Simulation summary

Task: estimate the r2SCAN meta-GGA result for NiCu5Zn6 (Immm).
Answer: principal EFG component Vzz at the Ni site -0.34 ×10²¹ V/m², ηQ(Ni) 0.20, size of the Ni NMR quadrupolar coupling CQ 1.32 MHz and max. NQR freq. (Ni) 0.663 MHz

Task: estimate the r2SCAN meta-GGA result for Zr3NiPt2Ga2Al (Amm2).
Answer: unscreened free-carrier plasma energy ħω_p 3.18 eV, minimum unscreened ħω_p over polarizations 0.81 eV, first (lowest) plasmon energy 16.34 eV, opaque-surface solar absorptance α_sol 44 %, visible light transmittance of a 10 nm film 20 % and spectral width of the hyperbolic regime 0.42 eV

Task: estimate the r2SCAN meta-GGA result for Sc2Ir2GaAl3 (Cm).
Answer: 400–700 nm absorption cross section per volume of a sphere in water in the small-particle limit 18 μm²/μm³ and 700–1350 nm absorption cross section per volume of a sphere in water in the small-particle limit 5.3 μm²/μm³

Q: What does r2SCAN+rVV10 give for BiHgO2Br (P2_1/m)?
A: The average volume per atom is 20 Å^3/atom.

Task: estimate the HSE06 hybrid DFT result for Tl2Cu2MnS4 (C2/m).
Answer: calculated band-gap energy 0.0 eV

Q: What does r2SCAN+rVV10 shifted to the HSE06 gap give for SrCa2Sb2 (P-3m1)?
A: The refractive index for 589 nm light polarised normal to the c axis is 3.21 and the refractive index along the c axis at 589 nm is 3.32.

Task: estimate the r2SCAN meta-GGA result for BaPd2Au10 (Fmmm).
Answer: size of the Pd NMR quadrupolar coupling CQ 91.0 MHz and max. NQR freq. (Pd) 25.2 MHz

Q: What does r2SCAN meta-GGA give for CaNi3Ga2 (P6/mmm)?
A: The compression modulus is 121 GPa.